Computed values

## W<sub>3</sub>SeS<sub>4</sub>Te [Cm]
r²SCAN+D3(BJ) results
remark: doubtful
electron effective mass m*: 0.53 m0

## alpha-PbO2-type germanium dioxide
TASK results
electron effective mass m*: 0.26 m0

## Ba<sub>6</sub>MoW<sub>3</sub>O<sub>18</sub> [R3]
r2SCAN results
electron effective mass m*: 5.16 m0

## InGa<sub>2</sub>Al<sub>3</sub>SbP<sub>5</sub> [R3]
r2SCAN results
electron effective mass m*: 0.15 m0

## SnSiBi2Te6 [P31m]
mBJ results
remark: doubtful
electron effective mass m*: 0.14 m0

## RbKBa<sub>4</sub>Bi<sub>2</sub>O<sub>10</sub> [C2/m]
PBEsol results
electron effective mass m*: 0.71 m0

## CdInSbS [R3m]
HSE06 results
remark: doubtful: the gap is so narrow that the bands may be inverted
electron effective mass m*: 0.07 m0

## Rb<sub>2</sub>TeAt<sub>6</sub> [I4/m]
PBEsol results
electron effective mass m*: 0.44 m0